DFT results

Im-3m W(110) on Fm-3m LaN(100) by r2SCAN+rVV10 => shortest interatomic distance across the interface 1.96 Å, interface dipole potential 2.85 eV